Task: estimate the r2SCAN+rVV10 with HSE06 band edges result for a chromium dopant on an indium site in InBa₂SbSe₅ (space group No. 36) (remark: further charges may be stable; By its imaginary polar vibration the perfect crystal would distort at 0 K, and these numbers are for the undistorted form).
Answer: ZPL energy for electron capture by the 0 charge state 0.77 eV, relaxation energy for electron capture in charge state 0 0.55 eV, average phonon energy for electron capture in charge state 0 18 meV, HR factor S, lower limit (e⁻ capture, charge state 0) 31.3 and classical nonradiative multiphonon (NMP) barrier for electron capture in charge state 0 0.02 eV

Task: estimate the r2SCAN+rVV10 result for a (010)-oriented surface of Ba₂P₇Br (space group No. 11) (a half layer of P termination above P, Ba₂P₃Br, P, 2 P and P).
Answer: surface energy γ 0.45 J/m2